Calculated properties

We ran HSE06 on r2SCAN geometries on an O atom (bonded to 3 In and 1 Zn; 2.78 Å from the defect) at an O vacancy holding one H (charge +1; as H on metal; the missing O was bonded to 2 Ga and 1 Zn; nearest metals Ga at 1.7 Å, Zn at 2.1 Å, Ga at 2.8 Å, Zn at 2.9 Å and In at 3.4 Å) in amorphous InGaZnO_x (In/Ga/Zn molar ratio 2/1/2) (remark: such values missed their lab check; a learned potential made the glass; includes a lasting rearrangement of the glass; the sign means little, as η is near 1) and found that its quadrupole coupling C_Q of ¹⁷O is 2.05 MHz. We ran HSE06 on r2SCAN geometries on an O atom (bonded to 1 In, 1 Ga and 1 Zn; 3.77 Å from the defect) at an O vacancy (charge +2; the missing O was bonded to 2 In, 1 Ga and 1 Zn; nearest metals In at 2.3 Å, Zn at 2.3 Å, In at 2.9 Å, Ga at 2.9 Å and Ga at 3.4 Å) in amorphous InGaZnO_x (In/Ga/Zn molar ratio 2/3/1) (remark: such values missed their lab check; a learned potential made the glass; the sign means little, as η is near 1) and found that its quadrupole coupling C_Q of ¹⁷O is 3.73 MHz. We ran LAK on r2SCAN geometries on an O atom (bonded to 2 Ga and 1 Zn; 3.34 Å from the defect) at interstitial H (charge -1; as H on metal; nearest metals Ga at 1.6 Å, Zn at 2.0 Å, Ga at 3.1 Å, Zn at 3.1 Å and Zn at 3.2 Å) in a-GaZnO (Ga:Zn = 5:1) (remark: such values missed their lab check; a learned potential made the glass; usually not the lowest form at this charge; includes a lasting rearrangement of the glass) and found that its quadrupole coupling C_Q of ¹⁷O is 4.58 MHz. When an O atom (bonded to 3 Ga; 2.87 Å from the defect) at an O vacancy (charge 0; the missing O was bonded to 3 Ga; nearest metals Ga at 1.5 Å, Ga at 1.5 Å, Ga at 3.4 Å, Ga at 3.7 Å and Ga at 3.7 Å) in a-InGaO (In:Ga = 1:5) is calculated with HSE06 on r2SCAN geometries (remark: such values missed their lab check; a learned potential made the glass; includes a lasting rearrangement of the glass), the quadrupole coupling C_Q of ¹⁷O is 5.05 MHz. When an O atom (bonded to 1 In and 2 Ga; 3.02 Å from the defect) at an O vacancy holding one H (charge -1; as H on metal; the missing O was bonded to 3 Ga; nearest metals Ga at 2.0 Å, Ga at 2.0 Å, Ga at 2.6 Å, In at 3.2 Å and Ga at 3.3 Å) in a-InGaO (In:Ga = 1:2) is calculated with LAK on r2SCAN geometries (remark: such values missed their lab check; a learned potential made the glass; metals trap two of the electrons, and in HSE06 such forms are almost never as stable as charge +1), the quadrupole coupling C_Q of ¹⁷O is 5.24 MHz. We ran LAK on r2SCAN geometries on an O atom (bonded to 4 In at 2.12 to 2.29 Å) in amorphous In<sub>2</sub>O<sub>3</sub> (defect-free, quenched sample 6) (remark: such values missed their lab check; a learned potential made the glass; the sign means little, as η is near 1) and found that its quadrupole coupling C_Q of ¹⁷O is 1.72 MHz. We ran LAK on r2SCAN geometries on an O atom (bonded to 2 In and 2 Zn; 2.94 Å from the defect) at an O vacancy holding one H (charge +1; as H on metal; the missing O was bonded to 3 In; nearest metals In at 1.9 Å, In at 2.3 Å, In at 2.6 Å, Zn at 3.3 Å and Zn at 3.3 Å) in a-InZnO (In:Zn = 1:1) (remark: such values missed their lab check; a learned potential made the glass; includes a lasting rearrangement of the glass) and found that its quadrupole coupling C_Q of ¹⁷O is 1.86 MHz. We ran LAK on r2SCAN geometries on an O atom (bonded to 2 In and 1 Ga; 3.03 Å from the defect) at interstitial H (charge +1; as a hydroxyl; nearest metals Ga at 2.4 Å, In at 2.6 Å, Ga at 2.8 Å, Ga at 2.9 Å and In at 3.0 Å) in a-InGaO (In:Ga = 2:1) (remark: such values missed their lab check; a learned potential made the glass) and found that its quadrupole coupling C_Q of ¹⁷O is 4.91 MHz.